Simulation summary

cubic indium monotelluride (100)/hexagonal BaAgP (10-10) was studied in r2SCAN+rVV10 with HSE06 band edges (remark: this method failed a lab check: a barrier's change between two metals on one substrate), where its electron barrier equals 0.817 eV and its hole barrier equals -0.0818 eV.